Computed values

We ran MACE-MPA-0 (machine-learned potential) on Mn2Pt2Ni5 (space group C2/m) and found that its bulk modulus K is 169 GPa.
When Hf2MnCo3 (space group R-3m, no. 166) is calculated with PBEsol+SOC, the D(E) averaged from about 0.2 eV below to about 0.2 eV above EF is 1.144 states/eV per atom, the largest atomic spin magnetic moment is 1.853 μB and the highest atom-resolved orbital moment mL in absolute value is 0.018 μB.
We ran HSEsol+SOC on Nb2TiWC4 (space group P3m1) and found that its volume is 12.3 Å³ per atom.
When ZrTi2SnTe8 (space group P2, no. 3) is calculated with r²SCAN+rVV10, the D(E) averaged from about 0.4 eV below to about 0.4 eV above EF is 0.401 states/eV per atom.